Compound  System  Functional  Result
corundum (aluminum(III) oxide)  complex formed by substitutional La on the Al site and substitutional Zn on the Al site, charge 0, spin 1/2, about C1 symmetry, nucleus: La with 10 O at 2.14 to 3.00 Å, part of the defect, 4.12 Å from the atom with the most spin  r²SCAN on HSE06 geometries  spin density integrated over the atom's Voronoi cell 0.031 electrons
4H-carborundum  complex formed by substitutional Sc on the Si site and substitutional Ti on the Si site, 4H polytype, charge 0, spin 1/2, on the quasi-cubic site of Si and the quasi-cubic site of Si, about C1 symmetry, nucleus: Sc with 4 C at 2.08 to 2.17 Å, part of the defect, 2.17 Å from the atom with the most spin  HSE06  spin density integrated over the atom's Voronoi cell 0.100 electrons; s-orbital spin population in the atom's PAW sphere 0.006 electrons; integrated p spin density inside the atomic PAW sphere 0.029 electrons; d-projected spin magnetization within the atom's PAW sphere 0.096 electrons